Computed values

With PBEsol+DMFT at 600 K with a fixed double counting, we obtain for VAl4C4 [P21/m] (double counting: fixed, bands: pbesol, kelvin: 600) a magnetic-ion share of the DMFT DOS at the gap edge where that share is smaller (0 if gapless or if a wide band sets the gap) of 0.00 %.